According to r2SCAN meta-GGA, an In atom (with a share of the trapped electrons; neighbours O at 2.12, 2.22, 2.30 and 2.40 Å; nearest metal Ga at 2.75 Å; 1.8 Å from the defect) at an O vacancy (charge 0; the missing O was bonded to 1 In, 1 Ga and 1 Zn; nearest metals In at 1.8 Å, Ga at 2.0 Å, Zn at 2.2 Å, In at 3.3 Å and In at 3.5 Å) in a-InGaZnO (In:Ga:Zn = 2:3:1) (remark: not checked against measurements; a learned potential made the glass; includes a lasting rearrangement of the glass; with the core hole its sign may differ) has an initial-state In 1s core-level binding energy shift relative to the In average in the defect-free film of 0.56 eV and a ΔE_B(In 1s, initial state) with respect to the same site in the defect-free cell of 0.17 eV.
At the HSE06 hybrid DFT level, Ca on Zr's site in monoclinic ZrO2 (P21/c) (charge -1, spin 1/2, about C1 symmetry, nucleus: Zr with 7 O at 2.05 to 2.24 Å, 2.22 Å from the atom with the most spin) (remark: this charge is never the stable one) shows a ⁹¹Zr quadrupole coupling constant C_Q of -28.4 MHz, a η_EFG of 0.53, a net spin within the atom's Voronoi cell of -0.013 electrons, a site-projected net spin of s character (PAW sphere) of -0.002 electrons, a spin-up minus spin-down p occupation in the atom's PAW sphere of -0.001 electrons and a d-orbital spin population in the atom's PAW sphere of -0.010 electrons.